Simulation summary

homogeneous gas-phase silylation step InF3 + Si2Cl6 → In(SiCl3)F2 + SiCl3F | ωB97X-D3(BJ) | In-Si distance (new bond in the first product) 2.51 Å | In-Si Mayer bond order (new bond in the first product) 0.89 | Hirshfeld charge on the In in the first product 0.68 e | Si-F distance (new bond in the second product) 1.58 Å | Si-F Mayer bond order (new bond in the second product) 1.18 | Hirshfeld charge on the Si in the second product 0.42 e